Calculated properties

[r²SCAN] α-FeSi2(101) surface, 9.5 Å thick film: density of states within about 0.2 eV of the Fermi level = 0.284 states/eV per atom
[PET-OMAD-S (machine-learned potential)] Ga8NP7 (R3, rhombohedral), neutral P-on-Ga antisite (site 1 of 4), relative to the pure elements, supercell of 32 atoms: defect formation energy = 1.19 eV